Calculated properties

[r²SCAN+rVV10] monoclinic AlGaTe3 in Cc, No. 9: G = 19.5 GPa, Young modulus = 48.3 GPa, ν = 0.24, D_calc = 5.07 g cm⁻³, hydrostatic bulk modulus = 30.6 GPa, A^U = 0.91